{"compound": "P21/c-phase HfO₂ with 75% Zr on cation sites, the dopants filling adjacent cation planes in turn, with the plane normal along the polar phase's b axis", "system": "Zr₂₄Hf₈O₆₄ cell at its equilibrium lattice parameters", "method": "DFT (PBEsol)", "shortest edge length of the pseudo-cubic unit cell [Å]": 5.120, "median of the three pseudocubic lattice parameters [Å]": 5.202, "max(apc, bpc, cpc) [Å]": 5.289}
{"compound": "Hf₀.₂₅Zr₀.₇₅O₂ in the monoclinic P21/c structure with 4.69% O-site vacancies, uncompensated", "system": "zero stress, one Zr₂₄Hf₈O₆₁ special quasirandom structure (SQS)", "method": "DFT (LDA)", "remark": "not checked against measurements", "shortest edge length of the pseudo-cubic unit cell [Å]": 5.065, "median of the three pseudocubic lattice parameters [Å]": 5.177, "max(apc, bpc, cpc) [Å]": 5.202}
{"compound": "ZrO₂:Be (3.12 cat%) in the monoclinic P21/c phase with compensating V_O on 1.56% of sites", "system": "in-plane cell vectors of the polar phase's (111) plane scaled by 0% biaxial strain, own orientation of lowest energy, one special quasi-random Zr₃₁BeO₆₃ cell", "method": "DFT (PBEsol)", "remark": "not checked against measurements; the monoclinic phase is strongly distorted", "shortest edge length of the pseudo-cubic unit cell [Å]": 5.099, "median of the three pseudocubic lattice parameters [Å]": 5.173, "max(apc, bpc, cpc) [Å]": 5.365}
{"compound": "HfO₂:Ba (3.12 cat%) in the monoclinic P21/c phase with compensating V_O on 1.56% of sites", "system": "in-plane cell vectors of the polar phase's (001) plane scaled by +2% biaxial strain, own orientation of lowest energy, one special quasi-random Hf₃₁BaO₆₃ cell", "method": "DFT (LDA)", "remark": "not checked against measurements", "shortest edge length of the pseudo-cubic unit cell [Å]": 5.078, "median of the three pseudocubic lattice parameters [Å]": 5.085, "max(apc, bpc, cpc) [Å]": 5.306}
{"compound": "t-ZrO₂ (space group P42/nmc) co-doped with 3.12% Al and 3.12% Gd on cation sites plus 1.56% compensating V_O per O site", "system": "zero stress, one Zr₃₀AlGdO₆₃ special quasirandom structure (SQS)", "method": "DFT (PBEsol)", "remark": "not checked against measurements", "shortest edge length of the pseudo-cubic unit cell [Å]": 5.073, "median of the three pseudocubic lattice parameters [Å]": 5.075, "max(apc, bpc, cpc) [Å]": 5.172}
{"compound": "antipolar Pbca-HfO₂ with 9.38% of the host cations replaced by titanium", "system": "zero stress, one Hf₂₉Ti₃O₆₄ special quasirandom structure (SQS)", "method": "DFT (PBEsol)", "remark": "not checked against measurements", "shortest edge length of the pseudo-cubic unit cell [Å]": 4.962, "median of the three pseudocubic lattice parameters [Å]": 5.024, "max(apc, bpc, cpc) [Å]": 5.195}
{"compound": "Pbcn-phase HfO₂ with Sc and Nb substituting 12.5% and 12.5% of the cations, respectively", "system": "zero stress, one Hf₂₄Sc₄Nb₄O₆₄ special quasirandom structure (SQS)", "method": "DFT (PBEsol)", "remark": "not checked against measurements", "shortest edge length of the pseudo-cubic unit cell [Å]": 4.875, "median of the three pseudocubic lattice parameters [Å]": 5.180, "max(apc, bpc, cpc) [Å]": 5.707}
{"compound": "antipolar Pbca phase of ZrO₂ with In and Ta substituted on 6.25% and 6.25% of the cation sites, respectively", "system": "zero stress, one Zr₂₈In₂Ta₂O₆₄ special quasirandom structure (SQS)", "method": "DFT (PBEsol)", "remark": "not checked against measurements", "shortest edge length of the pseudo-cubic unit cell [Å]": 5.017, "median of the three pseudocubic lattice parameters [Å]": 5.069, "max(apc, bpc, cpc) [Å]": 5.242}
{"compound": "antipolar orthorhombic Hf₀.₅Zr₀.₅O₂ (space group Pbca) with substitutional germanium at 6.25% of cation sites and charge-uncompensated vacancies at 3.12% of O sites", "system": "zero stress, one Hf₁₅Zr₁₅Ge₂O₆₂ special quasirandom structure (SQS)", "method": "DFT (r2SCAN)", "remark": "not checked against measurements", "shortest edge length of the pseudo-cubic unit cell [Å]": 5.017, "median of the three pseudocubic lattice parameters [Å]": 5.103, "max(apc, bpc, cpc) [Å]": 5.265}
{"compound": "ZrO₂ in the tetragonal P42/nmc structure with Ca replacing 3.12% of the cations, charge-balanced by vacancies on 1.56% of the O sites", "system": "in-plane cell vectors of the polar phase's (111) plane scaled by -2% biaxial strain, own orientation of lowest energy, one special quasi-random Zr₃₁CaO₆₃ cell", "method": "DFT (PBEsol)", "remark": "not checked against measurements", "shortest edge length of the pseudo-cubic unit cell [Å]": 5.067, "median of the three pseudocubic lattice parameters [Å]": 5.067, "max(apc, bpc, cpc) [Å]": 5.173}
{"compound": "non-polar orthorhombic (Pbcn) HfO2 with uncompensated vacancies on 3.12% of the O sites", "system": "Hf₃₂O₆₂ cell at its equilibrium lattice parameters", "method": "r2SCAN+rVV10", "remark": "not checked against measurements", "shortest edge length of the pseudo-cubic unit cell [Å]": 4.917, "median of the three pseudocubic lattice parameters [Å]": 5.183, "max(apc, bpc, cpc) [Å]": 5.673}
{"compound": "monoclinic (P21/c) ZrO2", "system": "clamped to the polar phase's (011) plane at 0% biaxial strain, in its own lowest orientation", "method": "DFT (LDA)", "remark": "not checked against measurements", "shortest edge length of the pseudo-cubic unit cell [Å]": 5.075, "median of the three pseudocubic lattice parameters [Å]": 5.213, "max(apc, bpc, cpc) [Å]": 5.356}
{"compound": "tantalum- and nitrogen-doped tetragonal ZrO₂ (space group P42/nmc) with Ta on 6.25% of the cation sites and N on 3.12% of the anion sites", "system": "zero stress, one Zr₃₀Ta₂O₆₂N₂ special quasirandom structure (SQS)", "method": "DFT (PBEsol)", "remark": "not checked against measurements", "shortest edge length of the pseudo-cubic unit cell [Å]": 5.067, "median of the three pseudocubic lattice parameters [Å]": 5.069, "max(apc, bpc, cpc) [Å]": 5.187}
{"compound": "tetragonal polymorph of ZrO₂ (P42/nmc) with 12.5% of its cation sites taken by Lu and 12.5% by Ta", "system": "zero stress, one Zr₂₄Lu₄Ta₄O₆₄ special quasirandom structure (SQS)", "method": "DFT (PBEsol)", "remark": "not checked against measurements", "shortest edge length of the pseudo-cubic unit cell [Å]": 5.082, "median of the three pseudocubic lattice parameters [Å]": 5.098, "max(apc, bpc, cpc) [Å]": 5.170}
{"compound": "t-ZrO₂ (space group P42/nmc) co-doped with 12.5% Gd and 6.25% Ce on cation sites plus 3.12% compensating V_O per O site", "system": "zero stress, one Zr₂₆Gd₄Ce₂O₆₂ special quasirandom structure (SQS)", "method": "hybrid DFT (HSE06)", "remark": "not checked against measurements; the tetragonal cell is distorted, and is tetragonal only on average", "shortest edge length of the pseudo-cubic unit cell [Å]": 5.160, "median of the three pseudocubic lattice parameters [Å]": 5.165, "max(apc, bpc, cpc) [Å]": 5.220}
{"compound": "antipolar Pbca phase of ZrO₂ with Y and Nb substituted on 6.25% and 6.25% of the cation sites, respectively", "system": "in-plane cell vectors of the polar phase's (001) plane scaled by -2% biaxial strain, own orientation of lowest energy, one special quasi-random Zr₂₈Y₂Nb₂O₆₄ cell", "method": "DFT (r2SCAN)", "remark": "not checked against measurements", "shortest edge length of the pseudo-cubic unit cell [Å]": 4.979, "median of the three pseudocubic lattice parameters [Å]": 5.187, "max(apc, bpc, cpc) [Å]": 5.277}
{"compound": "polar orthorhombic (Pca21) Hf₀.₅Zr₀.₅O₂ with Ca on 3.12% of the cation sites and compensating vacancies on 1.56% of the O sites", "system": "in-plane cell vectors of the polar phase's (111) plane scaled by +2% biaxial strain, own orientation of lowest energy, one special quasi-random Zr₁₆Hf₁₅CaO₆₃ cell", "method": "r2SCAN+rVV10", "remark": "not checked against measurements", "shortest edge length of the pseudo-cubic unit cell [Å]": 5.089, "median of the three pseudocubic lattice parameters [Å]": 5.114, "max(apc, bpc, cpc) [Å]": 5.296}
{"compound": "tetragonal (P42/nmc) ZrO2 with Sc on 12.5% of the cation sites and Ta on 12.5% of the cation sites", "system": "stress-free, one quasi-random Zr24Sc4Ta4O64 cell", "method": "DFT (LDA)", "remark": "not checked against measurements", "shortest edge length of the pseudo-cubic unit cell [Å]": 5.010, "median of the three pseudocubic lattice parameters [Å]": 5.021, "max(apc, bpc, cpc) [Å]": 5.098}
{"compound": "polar orthorhombic (Pca21) HfO₂ with Al on 6.25% of the cation sites and compensating vacancies on 1.56% of the O sites", "system": "in-plane cell vectors of the polar phase's (111) plane scaled by +1% biaxial strain, own orientation of lowest energy, one special quasi-random Hf₃₀Al₂O₆₃ cell", "method": "DFT (r2SCAN)", "remark": "not checked against measurements", "shortest edge length of the pseudo-cubic unit cell [Å]": 5.021, "median of the three pseudocubic lattice parameters [Å]": 5.055, "max(apc, bpc, cpc) [Å]": 5.274}
{"compound": "monoclinic (P21/c) Hf0.5Zr0.5O2 with La on 6.25% of the cation sites, Ti on 3.12% of the cation sites and compensating vacancies on 1.56% of the O sites", "system": "stress-free, one quasi-random Zr15Hf14La2TiO63 cell", "method": "r2SCAN+rVV10", "remark": "not checked against measurements", "shortest edge length of the pseudo-cubic unit cell [Å]": 5.158, "median of the three pseudocubic lattice parameters [Å]": 5.230, "max(apc, bpc, cpc) [Å]": 5.283}
{"compound": "HfO₂:La (6.25 cat%) in the monoclinic P21/c phase with compensating V_O on 1.56% of sites", "system": "in-plane cell vectors of the polar phase's (001) plane scaled by -1% biaxial strain, own orientation of lowest energy, one special quasi-random Hf₃₀La₂O₆₃ cell", "method": "DFT (PBEsol)", "remark": "not checked against measurements", "shortest edge length of the pseudo-cubic unit cell [Å]": 4.993, "median of the three pseudocubic lattice parameters [Å]": 5.206, "max(apc, bpc, cpc) [Å]": 5.318}
{"compound": "Hf₀.₅Zr₀.₅O₂:Sr (3.12 cat%) in the monoclinic P21/c phase with compensating V_O on 1.56% of sites", "system": "in-plane cell vectors of the polar phase's (111) plane scaled by +1% biaxial strain, own orientation of lowest energy, one special quasi-random Zr₁₆Hf₁₅SrO₆₃ cell", "method": "DFT (r2SCAN)", "remark": "not checked against measurements", "shortest edge length of the pseudo-cubic unit cell [Å]": 4.957, "median of the three pseudocubic lattice parameters [Å]": 5.126, "max(apc, bpc, cpc) [Å]": 5.318}
{"compound": "monoclinic (P21/c) HfO2 with Mg on 6.25% of the cation sites and Ta on 12.5% of the cation sites", "system": "stress-free, one quasi-random Hf26Ta4Mg2O64 cell", "method": "DFT (LDA)", "remark": "not checked against measurements", "shortest edge length of the pseudo-cubic unit cell [Å]": 5.024, "median of the three pseudocubic lattice parameters [Å]": 5.117, "max(apc, bpc, cpc) [Å]": 5.196}
{"compound": "monoclinic HfO₂ of space group P21/c doped with Y (6.25% of cation sites) and Si (3.12% of cation sites), compensated by vacancies on 1.56% of O sites", "system": "zero stress, one Hf₂₉Y₂SiO₆₃ special quasirandom structure (SQS)", "method": "hybrid DFT (HSE06)", "remark": "not checked against measurements", "shortest edge length of the pseudo-cubic unit cell [Å]": 5.151, "median of the three pseudocubic lattice parameters [Å]": 5.172, "max(apc, bpc, cpc) [Å]": 5.334}
{"compound": "Hf₀.₅Zr₀.₅O₂:Gd (12.5 cat%) in the monoclinic P21/c phase with compensating V_O on 3.12% of sites", "system": "in-plane cell vectors of the polar phase's (001) plane scaled by -2% biaxial strain, own orientation of lowest energy, one special quasi-random Hf₁₄Zr₁₄Gd₄O₆₂ cell", "method": "DFT (PBEsol)", "remark": "not checked against measurements", "shortest edge length of the pseudo-cubic unit cell [Å]": 4.979, "median of the three pseudocubic lattice parameters [Å]": 5.152, "max(apc, bpc, cpc) [Å]": 5.404}
{"compound": "tetragonal (P42/nmc) HfO2 with Sm on 12.5% of the cation sites and compensating vacancies on 3.12% of the O sites", "system": "stress-free, one quasi-random Hf28Sm4O62 cell", "method": "r2SCAN+rVV10", "remark": "not checked against measurements; the tetragonal cell is distorted, and is tetragonal only on average; nearer to cubic than to tetragonal", "shortest edge length of the pseudo-cubic unit cell [Å]": 5.115, "median of the three pseudocubic lattice parameters [Å]": 5.134, "max(apc, bpc, cpc) [Å]": 5.134}
{"compound": "HfO₂:Gd (12.5 cat%) in the monoclinic P21/c phase with compensating V_O on 3.12% of sites", "system": "zero stress, one Hf₂₈Gd₄O₆₂ special quasirandom structure (SQS)", "method": "DFT (LDA)", "remark": "not checked against measurements", "shortest edge length of the pseudo-cubic unit cell [Å]": 5.105, "median of the three pseudocubic lattice parameters [Å]": 5.166, "max(apc, bpc, cpc) [Å]": 5.253}
{"compound": "Si-doped m-HfO₂ (P21/c), 9.38 cat% Si", "system": "zero stress, one Hf₂₉Si₃O₆₄ special quasirandom structure (SQS)", "method": "r2SCAN+rVV10", "remark": "not checked against measurements; the monoclinic phase is strongly distorted", "shortest edge length of the pseudo-cubic unit cell [Å]": 5.051, "median of the three pseudocubic lattice parameters [Å]": 5.057, "max(apc, bpc, cpc) [Å]": 5.330}
{"compound": "polar orthorhombic (Pca21) ZrO₂ with Mg on 3.12% of the cation sites and compensating vacancies on 1.56% of the O sites", "system": "in-plane cell vectors of the polar phase's (001) plane scaled by +1% biaxial strain, own orientation of lowest energy, one special quasi-random Zr₃₁MgO₆₃ cell", "method": "r2SCAN+rVV10", "remark": "not checked against measurements", "shortest edge length of the pseudo-cubic unit cell [Å]": 5.035, "median of the three pseudocubic lattice parameters [Å]": 5.109, "max(apc, bpc, cpc) [Å]": 5.314}
{"compound": "antipolar Pbca-Hf₀.₅Zr₀.₅O₂ with 9.38% of the host cations replaced by strontium and 4.69% of the oxygen sites left vacant to compensate", "system": "zero stress, one Zr₁₅Hf₁₄Sr₃O₆₁ special quasirandom structure (SQS)", "method": "DFT (PBEsol)", "remark": "not checked against measurements", "shortest edge length of the pseudo-cubic unit cell [Å]": 5.043, "median of the three pseudocubic lattice parameters [Å]": 5.147, "max(apc, bpc, cpc) [Å]": 5.270}
{"compound": "ZrO₂:Er (6.25 cat%) in the monoclinic P21/c phase with compensating V_O on 1.56% of sites", "system": "in-plane cell vectors of the polar phase's (001) plane scaled by +2% biaxial strain, own orientation of lowest energy, one special quasi-random Zr₃₀Er₂O₆₃ cell", "method": "DFT (PBEsol)", "remark": "not checked against measurements", "shortest edge length of the pseudo-cubic unit cell [Å]": 5.166, "median of the three pseudocubic lattice parameters [Å]": 5.172, "max(apc, bpc, cpc) [Å]": 5.370}
{"compound": "t-HfO₂ (space group P42/nmc) co-doped with 3.12% Y and 3.12% Gd on cation sites plus 1.56% compensating V_O per O site", "system": "zero stress, one Hf₃₀YGdO₆₃ special quasirandom structure (SQS)", "method": "hybrid DFT (HSE06)", "remark": "not checked against measurements; the tetragonal cell is distorted, and is tetragonal only on average", "shortest edge length of the pseudo-cubic unit cell [Å]": 5.083, "median of the three pseudocubic lattice parameters [Å]": 5.104, "max(apc, bpc, cpc) [Å]": 5.183}